First-principles data

We ran r2SCAN+rVV10 on tricarbonyl(trimethylenemethane)ruthenium adsorbed on bare WC(0001) with W termination (slab cell with a surface area of 0.88 nm²) (remark: the adsorbed molecule has a nearly broken bond) and found that its change in surface dipole moment per simulation cell upon adsorption (positive when its positive end faces outward) is 0.30 e Å, its Δφ on adsorption is -0.63 eV, its zero-point energy correction to the adsorption energy is -0.20 eV and its molar entropy of adsorption (harmonic) at 250 °C and 1 bar is -239 J/(mol K).
We ran r2SCAN+rVV10 on 1-octanethiol adsorbed on amorphous HfO2 surface bearing 6.7 OH groups per nm² (slab cell with a surface area of 2.39 nm²) (remark: one patch of a glass that a learned potential made) and found that its change in surface dipole moment per simulation cell upon adsorption (positive when its positive end faces outward) is 0.22 e Å, its zero-point energy correction to the adsorption energy is 0.05 eV and its molar entropy of adsorption (harmonic) at 250 °C and 1 bar is -219 J/(mol K).